Computed values

When a Hf atom (bonded to 5 O at 1.97 to 2.25 Å and 1 F at 2.07 Å; bonded to the added F; 2.2 Å into the amorphous HfO2 from the interface) at an O vacancy with added F (charge +1; 1.0 Å into the amorphous HfO2 from the interface) in a stack of amorphous HfO₂ on single-layer MoS₂ is calculated with r²SCAN ΔSCF on HSE06+D3(BJ) geometries (remark: atoms' shifts narrowly missed their lab check; one small model of the interface; the frozen core made Hf's shifts 21% too large in test molecules), the core-level Hf 4f binding-energy shift (relative to the mean line inside the amorphous HfO2 without the defect) is 0.56 eV.